Q: What does RPBE give for C in the symmetric tilt Σ3(112)/[1-10] GB of fcc Cu (0.63 nm² per solute atom) (remark: the same calculation in r2SCAN missed its lab check)?
A: The min E_seg vs. interstitial solute in bulk Cu (E_seg < 0: segregation favored) is -0.40 eV.

Q: What does r²SCAN give for H segregant at the N-terminated Cu(111)/WC-type TaN(0001) coincidence interface (interfacial solute density of one atom per 0.66 nm², 4:3 surface cells in coincidence at 30°, TaN side strained by -0.6% and -0.6%) (remark: not checked against measurements; an idealized interface, with no sites tried inside the TaN)?
A: The min E_seg vs. interstitial solute in bulk Cu (E_seg < 0: segregation favored) is 0.06 eV.

Q: What does r²SCAN give for O at the coincidence interface of Cu(001) with TiN(001) (one solute atom per 0.83 nm², matched at 13:9 surface cells, rotated by 33.7°, TiN strained by 1.5% and 1.5%) (remark: not checked against measurements; an idealized interface, with no sites tried inside the TiN)?
A: The min E_seg vs. interstitial solute in bulk Cu (E_seg < 0: segregation favored) is -2.20 eV.

Q: What does RPBE+D4 give for B solute at the Cu(111)∥BLG coincidence-lattice interface (1 solute atom/0.66 nm², supercell matching 12:13 surface cells, rotation θ = 16.1°, ε(graphene) = -1.5%, -1.5%) (remark: not checked against measurements; an idealized interface, with no sites tried inside the graphene)?
A: The min E_seg vs. interstitial solute in bulk Cu (E_seg < 0: segregation favored) is -0.52 eV.

Task: estimate the r²SCAN result for interfacial C in the Cu(111)/Si3N4(0001) coincidence interface (beta polymorph of Si3N4) (preferred interstitial site, one solute in every 0.50 nm², 9:1 surface cells coincident, 0° twist, Si3N4 lattice strained by -0.3% and -0.3%) (remark: not checked against measurements; an idealized interface, with no sites tried inside the Si3N4).
Answer: solute binding energy relative to an interstitial site in bulk Cu, negative if bound -1.14 eV

Task: estimate the r2SCAN+rVV10 result for O at the coherent interface of Cu(111) with two sheets of h-BN (most stable interstitial site, one solute atom per 0.66 nm², matched at 1:1 surface cells, rotated by 0°, BN strained by 0.7% and 0.7%) (remark: not checked against measurements; an idealized interface, with no sites tried inside the BN).
Answer: solute binding energy relative to an interstitial site in bulk Cu, negative if bound -2.00 eV

Q: What does RPBE give for H at the Cu(111)/Ru(0001) coincidence interface (solute coverage 1 atom per 0.72 nm², 13:12 coincidence cell, 16.1° rotation, Ru strained -2.7% and -2.7%) (remark: not checked against measurements; an idealized interface, with no sites tried inside the Ru)?
A: The min E_seg vs. interstitial solute in bulk Cu (E_seg < 0: segregation favored) is -0.40 eV.

Task: estimate the GGA-PBEsol result for H at the coincidence interface of Cu(111) with Ti(0001) (one solute atom per 0.66 nm², matched at 4:3 surface cells, rotated by 30°, Ti strained by -0.6% and -0.6%) (remark: not checked against measurements; an idealized interface, with no sites tried inside the Ti).
Answer: min E_seg vs. interstitial solute in bulk Cu (E_seg < 0: segregation favored) -0.80 eV

Task: estimate the r²SCAN result for O at the coincidence interface of Cu(111) with N-terminated wurtzite AlN(000-1) (substituting for Cu 1.8 Å from the interface plane, one solute atom per 0.72 nm², matched at 13:9 surface cells, rotated by 13.9°, AlN strained by -2.2% and -2.2%) (remark: not checked against measurements; an idealized interface, with no sites tried inside the AlN; a lower, rearranged form isn't counted).
Answer: solute binding energy relative to an interstitial site in bulk Cu, negative if bound -0.73 eV

Task: estimate the r²SCAN result for O at the coincidence interface of Cu(111) with C-terminated 3C-SiC(-1-1-1) (substituting on the most open Cu site, one solute atom per 0.72 nm², matched at 13:9 surface cells, rotated by 13.9°, SiC strained by -1.4% and -1.4%) (remark: not checked against measurements; an idealized interface, with no sites tried inside the SiC).
Answer: solute binding energy relative to an interstitial site in bulk Cu, negative if bound 0.26 eV